molybdenum (Im-3m), F diffusing interstitially
functional: r2SCAN+rVV10 on rescaled r2SCAN geometries
remark: not checked against measurements
3D migration energy barrier Em without zero-point correction: 0.20 eV
3D diffusion barrier with r2SCAN zero-point correction: 0.17 eV

dipalladium silicide (P-62m), F diffusing interstitially
functional: r²SCAN
remark: not checked against measurements
3D migration energy barrier Em without zero-point correction: 2.04 eV
3D migration energy barrier Em with zero-point correction: 2.04 eV

NiSi (Pnma), S migration by the interstitial mechanism, at rest S takes a site of Ni and pushes that atom out
functional: PBEsol on rescaled r2SCAN geometries
remark: not checked against measurements; the small cell strains the saddle, raising its energy; an unconverged hop may be higher; a lower path may have been missed
3D migration energy barrier Em without zero-point correction: 1.55 eV
3D diffusion barrier with r2SCAN zero-point correction: 1.54 eV

Cu (Fm-3m), He migration by the interstitial mechanism
functional: r²SCAN
remark: not checked against measurements
3D migration energy barrier Em without zero-point correction: 0.08 eV
3D migration energy barrier Em with zero-point correction: 0.06 eV

dititanium nitride (P4_2/mnm), F diffusing interstitially
functional: RPBE on rescaled r2SCAN geometries
remark: not checked against measurements
3D migration energy barrier Em without zero-point correction: 2.09 eV
3D diffusion barrier with r2SCAN zero-point correction: 2.11 eV

Rh (Fm-3m), Br migration by the interstitial mechanism
functional: r2SCAN+rVV10 on rescaled r2SCAN geometries
remark: not checked against measurements; the small cell strains the interstitial, raising its energy; the small cell strains the saddle, raising its energy
3D migration energy barrier Em without zero-point correction: 1.33 eV
3D diffusion barrier with r2SCAN zero-point correction: 1.31 eV

titanium monosilicide (Pnma), H diffusing interstitially
functional: r2SCAN+rVV10 on rescaled r2SCAN geometries
remark: not checked against measurements
3D migration energy barrier Em without zero-point correction: 0.87 eV
3D diffusion barrier with r2SCAN zero-point correction: 0.89 eV

tantalum mononitride (P-62m), H diffusing interstitially
functional: PBEsol on rescaled r2SCAN geometries
remark: not checked against measurements
3D migration energy barrier Em without zero-point correction: 2.98 eV
3D diffusion barrier with r2SCAN zero-point correction: 3.03 eV

ZrN (Fm-3m), H migration by the interstitial mechanism
functional: RPBE on rescaled r2SCAN geometries
remark: not checked against measurements
3D migration energy barrier Em without zero-point correction: 1.17 eV
3D diffusion barrier with r2SCAN zero-point correction: 1.19 eV

vanadium metal (Im-3m), O diffusing interstitially
functional: PBEsol on rescaled r2SCAN geometries
remark: the same calculation in r2SCAN missed its lab check on diffusivities; run without spin, though r2SCAN would give the crystal moments
3D migration energy barrier Em without zero-point correction: 1.30 eV
3D diffusion barrier with r2SCAN zero-point correction: 1.27 eV

ruthenium monoaluminide (Pm-3m), N diffusing interstitially
functional: PBEsol on rescaled r2SCAN geometries
remark: not checked against measurements
3D migration energy barrier Em without zero-point correction: 1.83 eV
3D diffusion barrier with r2SCAN zero-point correction: 1.80 eV

nickel monoaluminide (Pm-3m), P diffusing interstitially
functional: r²SCAN
remark: not checked against measurements
3D migration energy barrier Em without zero-point correction: 0.17 eV
3D migration energy barrier Em with zero-point correction: 0.16 eV

nickel (Fm-3m), C diffusing interstitially, ferromagnetic
functional: PBEsol on rescaled RPBE geometries
remark: the same calculation in RPBE missed its lab check on diffusivities
3D migration energy barrier Em without zero-point correction: 1.79 eV
ZPE-corrected 3D migration barrier (ZPE from RPBE): 1.75 eV

Al3Sc (Pm-3m), C migration by the interstitial mechanism
functional: r²SCAN
remark: not checked against measurements
3D migration energy barrier Em without zero-point correction: 1.96 eV
3D migration energy barrier Em with zero-point correction: 1.93 eV

Nb (Im-3m), O migration by the interstitial mechanism
functional: PBEsol on rescaled r2SCAN geometries
remark: the same calculation in r2SCAN missed its lab check on diffusivities
3D migration energy barrier Em without zero-point correction: 1.12 eV
3D diffusion barrier with r2SCAN zero-point correction: 1.10 eV

Pd (Fm-3m), O migration by the interstitial mechanism
functional: PBEsol on rescaled r2SCAN geometries
remark: the same calculation in r2SCAN missed its lab check on diffusivities; run without spin, though r2SCAN would give the crystal moments
3D migration energy barrier Em without zero-point correction: 0.83 eV
3D diffusion barrier with r2SCAN zero-point correction: 0.80 eV